When delafossite YCuO2 (R-3m) (+1.6% biaxial strain in the (0001) plane) is calculated with DFT-PBEsol, the lowest optical phonon at the zone centre (negative if imaginary) is 122.8 cm⁻¹ and the lattice thermal conductivity across the c axis at 300 K is 14.93 W/(m K).

When Ca<sub>3</sub>Sb<sub>2</sub>S<sub>4</sub>Te<sub>2</sub> (R-3m, no. 166) ((0001) biaxial strain, ε = -1.5%) is calculated with HSE06+D3(BJ), the lowest optical phonon at the zone centre (negative if imaginary) is 30.14 cm⁻¹.

When MoW<sub>4</sub>Ta (Cmm2, no. 35) is calculated with MACE-MPA-0 (machine-learned potential), the lowest optical phonon at the zone centre (negative if imaginary) is 60.71 cm⁻¹.

We ran DFT-r2SCAN on NiIr<sub>2</sub>W (P4/mmm, no. 123) and found that its lowest optical phonon at the zone centre (negative if imaginary) is -49.36 cm⁻¹.

When GeBi2Te4 (R-3m) is calculated with DFT (LDA), the lowest optical phonon at the zone centre (negative if imaginary) is 33.42 cm⁻¹.

When orthorhombic ruthenium diboride (shear strain of +0.75% between the [001] and [100] directions) is calculated with DFT-PBEsol, the lowest optical phonon at the zone centre (negative if imaginary) is 137.3 cm⁻¹.

When WNbZrN<sub>3</sub> (P-3m1, no. 164) is calculated with DFT-PBEsol, the lowest optical phonon at the zone centre (negative if imaginary) is 52.04 cm⁻¹, the resistivity from phonons at 300 K (in the basal plane) is 51.33 μΩ cm, the resistivity from phonons at 300 K (along c) is 88.18 μΩ cm, the electron-phonon coupling constant λ is 0.777 and the electrons' mean free path at 300 K is 3.204 nm.

We ran AM05 on BeCsSb (P-6m2, no. 187) and found that its lowest optical phonon at the zone centre (negative if imaginary) is 58.01 cm⁻¹.

When Zn<sub>3</sub>Si (Cmmm, no. 65) is calculated with DFT-PBEsol, the lowest optical phonon at the zone centre (negative if imaginary) is 41.50 cm⁻¹.

When Sn<sub>2</sub>Ir<sub>2</sub>Zn (P-3m1, no. 164) is calculated with DFT-PBEsol, the lowest optical phonon at the zone centre (negative if imaginary) is 76.76 cm⁻¹, the resistivity from phonons at 300 K (in the basal plane) is 14.61 μΩ cm, the resistivity from phonons at 300 K (along c) is 32.22 μΩ cm, the electron-phonon coupling constant λ is 0.464 and the electrons' mean free path at 300 K is 7.229 nm.

We ran r2SCAN+rVV10 on Sn<sub>3</sub>O<sub>4</sub> (tritin tetroxide) (P2<sub>1</sub>/c, no. 14) ([001] axis strained uniaxially by +2%) and found that its lowest optical phonon at the zone centre (negative if imaginary) is 78.48 cm⁻¹.

We ran DFT-HSE06 on Zn<sub>2</sub>Cu<sub>2</sub>La (I4/mmm, no. 139) ((110) biaxial strain, ε = +3%) and found that its lowest optical phonon at the zone centre (negative if imaginary) is 92.21 cm⁻¹.